First-principles data

Task: estimate the DD-PBE0 result for O interstitial in low-density amorphous InGaZnO₄ (5.53 g/cm³) (site whose relaxed q = 0 state is a peroxy group, bonds in Å: first O to Ga 1.94 and In 2.19, second O to Ga 2.02 and In 2.14) (remark: a learned potential made the glass; not checked against measurements, and a related check on crystals missed; one site in one model).
Answer: Ec − ε(−2/0) 1.61 eV and ε(−2/0) − Ev 1.90 eV